Computed values

At the PBEsol+D3(BJ) level, the (010) surface of Sr2ZnPBi in P21/m (4.5 Å film) (remark: doubtful: it includes the strain energy of another functional's geometry) shows a surface energy σ of 0.89 J/m2.
At the r²SCAN+SOC level, the (11-20) surface of CsCaSbBr6 in P312 (7.3 Å film) (remark: doubtful: it includes the strain energy of another functional's geometry) shows a surface energy σ of 0.15 J/m2.
According to DFT (PBEsol), the (010) surface of V5Ru6Zn in Cmmm (6.3 Å thin film) has a surface energy σ of 3.04 J/m2.
At the r2SCAN meta-GGA level, the (110) surface of Ti5Mn4Cu in P4/mmm (4.2 Å thin film) (remark: doubtful) shows a surface energy σ of 1.87 J/m2.
At the r2SCAN meta-GGA level, the (100) surface of LaPd5Al2 in I4/mmm (6.2 Å film) shows a surface energy σ of 1.40 J/m2.
At the DFT (PBEsol) level, the (110) surface of Ba2Nb2O7 in C2/m (12.4 Å thin film) shows a surface energy σ of 0.44 J/m2.
According to r²SCAN+rVV10, the (010) surface of NiV2Se4 in C2/m (8.3 Å thin film) (remark: doubtful: it includes the strain energy of another functional's geometry) has a surface energy σ of 0.84 J/m2.
At the r2SCAN meta-GGA level, the (001) surface of SrCuMnTe3 in P2_1/m (9.0 Å thin film) shows a surface energy σ of 0.26 J/m2.
At the AM05 level, the (100) surface of SrScAgTe3 in P2_1/m (16.2 Å thin film) (remark: doubtful: it includes the strain energy of another functional's geometry) shows a surface energy σ of 0.55 J/m2.
At the BEEF-vdW level, the (11-20) surface of VMoC in P3m1 (5.9 Å film) (remark: doubtful: it includes the strain energy of another functional's geometry) shows a surface energy σ of 3.35 J/m2.
At the r2SCAN meta-GGA level, the (10-11) surface of Co2PtNi2 in R-3m (6.7 Å thin film) shows a surface energy σ of 2.13 J/m2.
According to DFT (PBEsol), the (100) surface of Nb3Rh7 in C2/m (13.7 Å thin film) has a surface energy σ of 2.64 J/m2.
At the PET-MAD-S 1.6 (machine-learned potential) level, the (11-20) surface of Sr2P in R-3m (6.7 Å thin film) shows a surface energy σ of 0.71 J/m2.
At the HSE06 hybrid DFT level, the (001) surface of MgBi2O6 in P42/mnm (9.8 Å film) shows a surface energy σ of 1.53 J/m2.
According to DFT (PBEsol), the (11-20) surface of HfTiN2 in R-3m (9.3 Å thin film) has a surface energy σ of 2.92 J/m2.
At the HSE06 hybrid DFT level, the (11-20) surface of NiCu3Al3 in R3m (6.7 Å film) (remark: doubtful: it includes the strain energy of another functional's geometry) shows a surface energy σ of 1.39 J/m2.
According to r²SCAN+D3(BJ)-ATM, the (110) surface of MgZrRuRh in F-43m (8.9 Å film) (remark: doubtful: it includes the strain energy of another functional's geometry) has a surface energy σ of 2.23 J/m2.
At the HSE06 hybrid DFT level, the (110) surface of TlCuZrSe3 in Cmcm (3.7 Å thin film) shows a surface energy σ of 0.66 J/m2.
At the HSE06 hybrid DFT level, the (100) surface of Mo5Ag in P2/m (8.0 Å thin film) (remark: doubtful: it includes the strain energy of another functional's geometry) shows a surface energy σ of 2.95 J/m2.
According to r²SCAN+SOC, the (100) surface of Sc2Al3Ge2 in C2/m (14.4 Å film) (remark: doubtful: it includes the strain energy of another functional's geometry) has a surface energy σ of 1.25 J/m2.
At the DFT (PBEsol) level, the (100) surface of KAg2PSe4 in I-42m (3.4 Å thin film) shows a surface energy σ of 0.19 J/m2.
At the HSE06 hybrid DFT level, the (100) surface of LaCoGe3 in I4mm (6.5 Å thin film) (remark: doubtful: it includes the strain energy of another functional's geometry) shows a surface energy σ of 1.12 J/m2.
According to HSE06 hybrid DFT, the (11-20) surface of SrCuBi in R3m (4.6 Å thin film) (remark: doubtful: it includes the strain energy of another functional's geometry) has a surface energy σ of 0.55 J/m2.
According to r²SCAN+rVV10, the (001) surface of α-TeVO4 (6.0 Å thin film) (remark: doubtful: it includes the strain energy of another functional's geometry) has a surface energy σ of 0.67 J/m2.